K2Mg3Br8 (No. 12); r2SCAN+rVV10; energy spacing of the two uppermost valence bands: 0.00 eV